rev-vdW-DF2 run on *CH2CC + *O → *CHCC + *OH on Mo(321) (remark: this method missed its lab check) finished: transition-state energy relative to the separately adsorbed reactants = 1.44 eV
r²SCAN+rVV10//rev-vdW-DF2 run on conversion of surface-bound cyclo[C(CH(CH3)2)CH(O)CHC(CH3)CHCH] to cyclo[C(CH(CH3)2)CH(O)CHC(CH2)CHCH] by O adatoms, with OH* as co-product, on Ru(0001) (remark: the same calculation in rev-vdW-DF2 missed its lab check) finished: transition-state energy relative to the separately adsorbed reactants = 1.38 eV
RPBE//rev-vdW-DF2 run on the reaction cyclo[CH(O)CHCH2CH2CHCH]* + O* → cyclo[CH(O)CHCH2CHCHCH]* + OH* on Ir(211) finished: transition-state energy relative to the separately adsorbed reactants = 1.71 eV
rev-vdW-DF2 run on *Rh(CH3)F5 + *H → *RhF5 + *CH4 on Rh(111) (remark: this method missed its lab check; the saddle is only one stage's, and another may be higher; a much lower path may exist; DFT didn't follow the whole path) finished: transition-state energy relative to the separately adsorbed reactants = 1.22 eV